Calculated properties

Al-doped antipolar orthorhombic Pbca ZrO₂ with 12.5% Al on the cation sites and 3.12% charge-compensating O vacancies on the O sites (epitaxially strained to the (001) plane of the polar phase at +2% biaxial strain, in its own lowest-energy orientation, single Zr₂₈Al₄O₆₂ SQS) was studied in r2SCAN meta-GGA (remark: not checked against measurements), where its energy relative to the monoclinic film equals 108.8 meV per formula unit.
orthorhombic antipolar HfO₂ (space group No. 61, Pbca) containing aluminum on 6.25% and tantalum on 6.25% of its cation sites (epitaxially strained to the (001) plane of the polar phase at +2% biaxial strain, in its own lowest-energy orientation, single Hf₂₈Al₂Ta₂O₆₄ SQS) was studied in r2SCAN+rVV10 (remark: not checked against measurements), where its energy relative to the monoclinic film equals 81.5 meV per formula unit.
Within r2SCAN+rVV10, Ga-doped antipolar orthorhombic Pbca Hf₀.₅Zr₀.₅O₂ with 12.5% Ga on the cation sites and 3.12% charge-compensating O vacancies on the O sites (epitaxially strained to the (111) plane of the polar phase at -2% biaxial strain, in its own lowest-energy orientation, single Hf₁₄Zr₁₄Ga₄O₆₂ SQS) (remark: not checked against measurements; the monoclinic phase is strongly distorted) is found to have an energy relative to the monoclinic film of 13.8 meV per formula unit.
Within r2SCAN+rVV10, La-doped tetragonal (P42/nmc) ZrO₂ with La on 12.5% of cation sites and compensating vacancies on 3.12% of O sites (epitaxially strained to the (111) plane of the polar phase at +2% biaxial strain, in its own lowest-energy orientation, single Zr₂₈La₄O₆₂ SQS) (remark: this method missed its lab check; the tetragonal cell is distorted, and is tetragonal only on average) is found to have an energy relative to the monoclinic film of -54.8 meV per formula unit.